Computed values

Task: estimate the r²SCAN result for Sr2CaWO6 (space group C2/m).
Answer: electrons per atom (filled shells, W 5d) 3.0, band centre from the valence band top (filled shells, W 5d) -3.87 eV, electrons per atom (filled shells, O 2p) 5.1 and band centre from the valence band top (filled shells, O 2p) -1.76 eV

Task: estimate the r²SCAN+U result for TlPuO3(SeO3) (space group P1).
Answer: electrons per atom (filled shells, Tl 6s) 1.8, band centre from the valence band top (filled shells, Tl 6s) -2.15 eV, electrons per atom (filled shells, Tl 6p) 0.4, band centre from the valence band top (filled shells, Tl 6p) -2.59 eV, electrons per atom (filled shells, Pu 6d) 1.6 and band centre from the valence band top (filled shells, Pu 6d) -3.74 eV

Task: estimate the r²SCAN result for YMgInAl (space group Pmmm).
Answer: electrons per atom (filled shells, Al 3p) 2.4 and band centre from the Fermi level (filled shells, Al 3p) -2.34 eV

Task: estimate the r²SCAN result for Ni2GeTe (space group Pmmn).
Answer: electrons per atom (filled shells, Ni 3d) 8.9, band centre from the Fermi level (filled shells, Ni 3d) -2.28 eV, electrons per atom (filled shells, Ge 4s) 1.6, band centre from the Fermi level (filled shells, Ge 4s) -9.03 eV, electrons per atom (filled shells, Ge 4p) 2.9 and band centre from the Fermi level (filled shells, Ge 4p) -3.78 eV

Task: estimate the r²SCAN result for VIrGe (space group P-6m2).
Answer: electrons per atom (filled shells, V 3d) 3.9, band centre from the Fermi level (filled shells, V 3d) -1.81 eV, electrons per atom (filled shells, Ir 5d) 8.0, band centre from the Fermi level (filled shells, Ir 5d) -3.44 eV, electrons per atom (filled shells, Ge 4s) 1.4 and band centre from the Fermi level (filled shells, Ge 4s) -9.76 eV

Task: estimate the r²SCAN result for Ba3CdIrO6 (space group R-3c).
Answer: electrons per atom (filled shells, Ba 5p) 5.9, band centre from the valence band top (filled shells, Ba 5p) -12.30 eV, electrons per atom (filled shells, Cd 4d) 9.9, band centre from the valence band top (filled shells, Cd 4d) -8.23 eV, electrons per atom (filled shells, Ir 5d) 6.7 and band centre from the valence band top (filled shells, Ir 5d) -3.45 eV

Q: What does r²SCAN+U give for Ba3Sn2VO9 (space group C2/m)?
A: The electrons per atom (filled shells, V 3d) is 2.9, the band centre from the valence band top (filled shells, V 3d) is -3.34 eV, the electrons per atom (filled shells, O 2p) is 5.2 and the band centre from the valence band top (filled shells, O 2p) is -2.92 eV.

Q: What does r²SCAN give for Ca5Pt2Sn (space group I4/mcm)?
A: The electrons per atom (filled shells, Pt 5d) is 9.5, the band centre from the Fermi level (filled shells, Pt 5d) is -3.16 eV, the electrons per atom (filled shells, Sn 5s) is 1.7, the band centre from the Fermi level (filled shells, Sn 5s) is -7.26 eV, the electrons per atom (filled shells, Sn 5p) is 4.3 and the band centre from the Fermi level (filled shells, Sn 5p) is -1.73 eV.